crystal	space group	case	theory	V/N [Å^3/atom]
Co3Ge2S2	R-3m	-	DFT-LDA	13
MnFePtNi9	P4mm	-3.6% equibiaxial strain in (001)	SevenNet-l3i5 (machine-learned potential)	11
Co2AgCu3Al2	R3m	-	r2SCAN meta-GGA	13
Si7C	Pm	-	Tersoff (force field)	17